First-principles data

compound & symmetry & system & method & remark & result \\
\hline
orthorhombic Cu$_{2}$TiO$_{3}$ (copper titanium oxide) & Pccm, #49 & - & r2SCAN+U & - & density 4.17 g/cm3; signed distance to the hull of all other phases (positive above) 61 meV atom⁻¹ \\
tetragonal Zr$_{2}$Co$_{5}$AlB$_{2}$ (zirconium cobalt aluminum boride) & P4/mbm, #127 & (101) face & DFT (r2SCAN) & - & work function Φ 3.76 eV \\
monoclinic Mg$_{2}$WO$_{6}$ (magnesium tungsten oxide) & C2/c, #15 & - & r2SCAN+U & - & bulk modulus K 113 GPa \\
Ba5CuAs3 & P63/mcm & - & r2SCAN+rVV10 & - & density 5.34 g/cm3; atomisation energy per atom 3.76 eV/atom \\
ZnGa2GeN4 & P-42m & - & DD-RSH-CAM with spin-orbit coupling & - & computed DD-RSH-CAM direct–fundamental gap difference E$_{g}$,dir − E$_{g}$ 0.00 eV \\
hexagonal intermetallic ErBeAl & P6$_{3}$mc, #186 & - & DFT (r2SCAN) & 4f moments left out & net magnetization 0.00 Bohr magnetons per atom \\
L12 Mn$_{3}$Sb(111) surface & - & - & DFT (r2SCAN) & on (111), next to Mn & r2SCAN activation energy for dissociation of adsorbed H$_{2}$O 0.70 eV; E$_{a}$(H$_{2}$O(g) dissociative adsorption, r2SCAN) 0.33 eV; E$_{FS}$(H$_{2}$O dissociation, adjacent fragments, r²SCAN) -2.07 eV; r2SCAN transition-state energy for H$_{2}$O dissociation 0.33 eV \\
orthorhombic La$_{2}$Th$_{2}$TiN$_{5}$ (lanthanum thorium titanium nitride) & Immm, #71 & - & DFT (r2SCAN) & - & computed energy band gap 0.00 eV \\
chalcopyrite-type GeP$_{2}$Zn & - & - & r2SCAN+rVV10 & - & Wulff-averaged surface energy 1.09 J/m^2; Wulff area fraction of the main facet family 34 %; Wulff shape flatness 1; elongation of the Wulff shape 1.02; sphericity of the Wulff shape 0.96; formation energy of a 5 nm nanoparticle -0.108 eV/atom \\
orthorhombic AgBa$_{15}$Cu$_{8}$O$_{48}$W$_{8}$ & Pmm2, #25 & - & r2SCAN+U & the magnetic order is undecided & net magnetization 0.01 Bohr magnetons per atom \\
rhombohedral GeScTe$_{3}$ & R-3, #148 & start: r²SCAN, carriers: electrons & G0W0@r2SCAN & - & electron effective mass m* from single-shot GW along the axis of smallest mass 0.44 mₑ; assured G0W0 electron DOS effective mass 2.98 mₑ; G₀W₀ conduction-band complexity factor 9.5; assured n-type complexity factor calculated with G0W0 9.5 \\
orthorhombic O$_{3}$TeTl$_{2}$ & Pban, #50 & - & DD-r2SCANH with spin-orbit coupling & - & computed energy band gap 3.51 eV \\